Calculated properties

With r²SCAN, we obtain for Pb2Pa2O7 (space group Fd-3m) a shear modulus of 49 GPa and a Young's modulus of 130 GPa.